Formula & Symmetry & Method & Remark & Excess enthalpy over a mechanical mixture of Fm-3m MgK2ZnF6 and Fm-3m MgK2ZnH6 [meV per atom] \\
\hline
MgK2ZnH2F4 & I4/mmm, No. 139 & DFT (LDA) & doubtful: it includes the strain energy of another functional's geometry & -23.94 \\